## ordered Sn₀.₅Ge₀.₅O (space group P4mm)
SCAN results
remark: doubtful: it includes the strain energy of another functional's geometry
relative energy vs. P4/nmm ordering: 4.608 meV/atom